{"formula": "Li₃MgNbO₅", "sg": "C2/c, No. 15", "xc": "r²SCAN+U", "density [g/cm³]": 3.96}
{"formula": "BiScO₂Cl₂", "sg": "P4mm, No. 99", "xc": "r²SCAN+rVV10", "density [g/cm³]": 5.75, "E_hull (compound itself excluded from the hull) [meV atom⁻¹]": 90, "cohesive energy [eV atom⁻¹]": 4.85}
{"formula": "Cs₁₉K₅Sn₂₄", "sg": "F4̄3m, No. 216", "xc": "r²SCAN", "density [g/cm³]": 3.58, "E_hull (compound itself excluded from the hull) [meV atom⁻¹]": 141, "cohesive energy [eV atom⁻¹]": 2.24}
{"formula": "TiPO₄", "sg": "I4₁/amd, No. 141", "xc": "r²SCAN", "density [g/cm³]": 3.90, "E_hull (compound itself excluded from the hull) [meV atom⁻¹]": 52, "cohesive energy [eV atom⁻¹]": 5.98}
{"formula": "CaWMoO₇", "sg": "P1, No. 1", "xc": "r²SCAN", "density [g/cm³]": 4.45, "cohesive energy [eV atom⁻¹]": 6.04}
{"formula": "PaOF3", "sg": "C2/m", "xc": "r²SCAN+rVV10", "density [g/cm³]": 7.17, "cohesive energy [eV atom⁻¹]": 6.43}
{"formula": "VO₂", "sg": "Fd3̄m, No. 227", "xc": "GGA-PBE", "density [g/cm³]": 2.00, "E_hull (compound itself excluded from the hull) [meV atom⁻¹]": -18, "cohesive energy [eV atom⁻¹]": 6.24, "total density of states (TDOS) at E_F [per eV per atom]": 0.46, "observed": "VO2 (P21/c): density = 4.65 g/cm³ (specific gravity), cohesive energy = 5.96 eV per atom (heats of formation)"}
{"formula": "LiCu3Ru2O6", "sg": "C2/m", "xc": "r²SCAN", "density [g/cm³]": 6.20, "E_hull (compound itself excluded from the hull) [meV atom⁻¹]": 13, "cohesive energy [eV atom⁻¹]": 4.63}